| formula | symmetry | functional | result |
|---|---|---|---|
| shandite Co3In2S2 | - | r²SCAN | avg. Bader charge (Co) 0.11 e; avg. Bader charge (In) 0.63 e; avg. Bader charge (S) -0.80 e |
| Fe2OsCl8 | P1 | r²SCAN+U+rVV10 | avg. Bader charge (Fe) 1.35 e; avg. Bader charge (Os) 1.51 e; avg. Bader charge (Cl) -0.52 e |
| DyWB4 | Pbam | r²SCAN | avg. Bader charge (Dy) 1.67 e; avg. Bader charge (W) 0.80 e; avg. Bader charge (B) -0.62 e |
| Y6AuSb2 | P-62m | r²SCAN+rVV10 | avg. Bader charge (Y) 1.28 e; avg. Bader charge (Au) -3.18 e; avg. Bader charge (Sb) -2.26 e |
| Y6Ni2Ag | Immm | r²SCAN | avg. Bader charge (Y) 1.07 e; avg. Bader charge (Ni) -2.00 e; avg. Bader charge (Ag) -2.39 e |
| HoCoSi2 | Cmcm | r²SCAN | avg. Bader charge (Ho) 1.61 e; avg. Bader charge (Co) -1.05 e; avg. Bader charge (Si) -0.28 e |
| BeGeAsP | I2_12_12_1 | r²SCAN | avg. Bader charge (Be) 1.59 e; avg. Bader charge (Ge) 0.63 e; avg. Bader charge (As) -1.01 e; avg. Bader charge (P) -1.20 e |
| Sr3AlSb3 | Cmce | r²SCAN+rVV10 | avg. Bader charge (Sr) 1.42 e; avg. Bader charge (Al) 1.59 e; avg. Bader charge (Sb) -1.95 e |